DFT results

| crystal | symmetry | theory | ⟨dNN⟩ (Cu site, 4-fold coordination) [Å] |
|---|---|---|---|
| CuZn2CdO4 | Pm, no. 6 | PBEsol | 1.980 |